LDA gives In₄PAsSb₂ (space group Fmm2) a cell volume per atom of 29.8 Å3/atom.